Computed values

SnSi2 [P2/m], Al substituting for Si (site 2 of 4), 1 in 16 / DFT-PBEsol / substitution energy: -0.02 eV
Hf3TiNi4Ga2Bi2 [C2] / hybrid DFT (HSE06) / average volume per atom: 17.7 Å3/atom
spinel zinc gallium oxide [Fd3̄m], point defect Ni_Zn, 1/4 substitution / DFT-PBEsol / net spin magnetic moment per cell: 2 μB / largest local magnetic moment (spin contribution): 1.514 μB
ordered Sn₀.₅Ge₀.₅Te, point defect Sb_Te (5-fold site) in a sheet, 1/18 substitution / SevenNet-l3i5 (machine-learned potential) / substitution energy: 0.63 eV